Simulation summary

Compound; Symmetry; System; Theory; Remark; log₁₀ c_v for 50% He trapping at 100 °C (c_v in vacancies per host atom); log₁₀ c_v for 50% He trapping at 400 °C (c_v in vacancies per host atom); log₁₀ c_v for 50% He trapping at 800 °C (c_v in vacancies per host atom)
TiAl3; I4/mmm; He trapped at a vacancy of Al, the lowest of the inequivalent Al sites; PBEsol on rescaled r2SCAN geometries; not checked against measurements; -33.0; -18.7; -12.1